defect chalcopyrite ZnAl2Se4, conduction electrons; r²SCAN with spin–orbit coupling; Seebeck coefficient S at T = 600 K and doping concentration 1e+18 cm⁻³: -397 uV/K; Seebeck coefficient S at T = 600 K and doping concentration 1e+19 cm⁻³: -209 uV/K; Seebeck coefficient S at T = 600 K and doping concentration 1e+20 cm⁻³: -90 uV/K
ZnAs2 in No. 14, positive charge carriers (holes); HSE06 with spin–orbit coupling; Seebeck coefficient S at T = 600 K and doping concentration 1e+18 cm⁻³: 554 uV/K; Seebeck coefficient S at T = 600 K and doping concentration 1e+19 cm⁻³: 357 uV/K; Seebeck coefficient S at T = 600 K and doping concentration 1e+20 cm⁻³: 170 uV/K; Seebeck coefficient S at T = 600 K and doping concentration 1e+21 cm⁻³: 49 uV/K
TiGeO4 in No. 119, positive charge carriers (holes); HSE06 with spin–orbit coupling; Seebeck coefficient S at T = 600 K and doping concentration 1e+18 cm⁻³: 769 uV/K; Seebeck coefficient S at T = 600 K and doping concentration 1e+19 cm⁻³: 571 uV/K; Seebeck coefficient S at T = 600 K and doping concentration 1e+20 cm⁻³: 376 uV/K; Seebeck coefficient S at T = 600 K and doping concentration 1e+21 cm⁻³: 204 uV/K
HfTi2Ni3PdAs4 in No. 6, positive charge carriers (holes); HSE06 with spin–orbit coupling; Seebeck coefficient S at T = 600 K and doping concentration 1e+18 cm⁻³: -14 uV/K; Seebeck coefficient S at T = 600 K and doping concentration 1e+19 cm⁻³: -13 uV/K; Seebeck coefficient S at T = 600 K and doping concentration 1e+20 cm⁻³: -3 uV/K; Seebeck coefficient S at T = 600 K and doping concentration 1e+21 cm⁻³: 47 uV/K
GeSi3O8 in No. 154, positive charge carriers (holes); r²SCAN with spin–orbit coupling (remark: The holes are so heavy that they may hop rather than move in bands, which the calculation assumes); Seebeck coefficient S at T = 600 K and doping concentration 1e+18 cm⁻³: 857 uV/K; Seebeck coefficient S at T = 600 K and doping concentration 1e+19 cm⁻³: 658 uV/K; Seebeck coefficient S at T = 600 K and doping concentration 1e+20 cm⁻³: 460 uV/K; Seebeck coefficient S at T = 600 K and doping concentration 1e+21 cm⁻³: 263 uV/K
Lu2WO6 in P2/c, electrons; HSE06 with spin–orbit coupling (remark: The electrons are so heavy that they may hop rather than move in bands, which the calculation assumes); Seebeck coefficient S at T = 600 K and doping concentration 1e+18 cm⁻³: -778 uV/K; Seebeck coefficient S at T = 600 K and doping concentration 1e+19 cm⁻³: -579 uV/K; Seebeck coefficient S at T = 600 K and doping concentration 1e+20 cm⁻³: -381 uV/K; Seebeck coefficient S at T = 600 K and doping concentration 1e+21 cm⁻³: -187 uV/K
KCaCl3 in No. 221, conduction electrons; HSE06 with spin–orbit coupling; Seebeck coefficient S at T = 600 K and doping concentration 1e+18 cm⁻³: -483 uV/K; Seebeck coefficient S at T = 600 K and doping concentration 1e+19 cm⁻³: -288 uV/K; Seebeck coefficient S at T = 600 K and doping concentration 1e+20 cm⁻³: -116 uV/K
MgSnF6 in No. 148, positive charge carriers (holes); HSE06 with spin–orbit coupling (remark: The holes are so heavy that they may hop rather than move in bands, which the calculation assumes); Seebeck coefficient S at T = 600 K and doping concentration 1e+18 cm⁻³: 908 uV/K; Seebeck coefficient S at T = 600 K and doping concentration 1e+19 cm⁻³: 710 uV/K; Seebeck coefficient S at T = 600 K and doping concentration 1e+20 cm⁻³: 512 uV/K; Seebeck coefficient S at T = 600 K and doping concentration 1e+21 cm⁻³: 313 uV/K